Crystal  Space group  System  Method  Remark  Diffusion activation energy Q in the b direction at 300 °C for net transport of entire formula units (not tracer diffusion) [eV]  log10 of the mass-transport (not tracer) diffusion coefficient of whole formula units in cm²/s at 100 °C along the b axis  log10 of the mass-transport (not tracer) diffusion coefficient of whole formula units in cm²/s at 300 °C along the b axis  log10 of the mass-transport (not tracer) diffusion coefficient of whole formula units in cm²/s at 400 °C along the b axis
CaSi  Cmcm  exactly stoichiometric  PBEsol + transition-state theory with r2SCAN vibrations  the same calculation in r2SCAN missed its lab check on diffusion in compounds; a lower path may exist  2.78  -37.9  -24.8  -21.2